Simulation summary

TiCl4 adsorbed on a free monolayer of MoS2, with one top S in 16 missing, coverage 0.72 per nm², intact by r2SCAN+rVV10 -> shortest nonbonded distance from adsorbate Ti to surface S 3.79 Å, largest change in Ti-Cl bond length on adsorption 0.007 Å